Compound, Space group, Case, Method, Remark, Result
amorphous InGaZnO4, -, "Zn atom (bonded to 4 O; 3.66 Å from the defect) at interstitial H (charge +1; as a hydroxyl; nearest metals In at 2.6 Å, In at 2.6 Å, In at 2.8 Å, Ga at 3.3 Å and In at 3.3 Å)", LAK on r²SCAN geometries, such values missed their lab check; a learned potential made the glass, ⁶⁷Zn NQCC (C_Q) -29.8 MHz
2H-MoS2, P63/mmc, Sn on S's site, HSE06, -, highest thermodynamically stable charge state 0.00 e; lowest stable charge state -2 e